Al1 Sn3 V12 [Fm-3]
functional: optB88-vdW
remark: doubtful: it includes the strain energy of another functional's geometry
mixing energy relative to V₃Sn and V₃Al in the Pm-3n structure: -12.93 meV/atom

Al3 Sn1 V12 [Fm-3]
functional: HSE06 hybrid DFT
remark: doubtful: the cell and its end members may not have kept one structure
mixing energy relative to V₃Sn and V₃Al in the Pm-3n structure: 13.92 meV/atom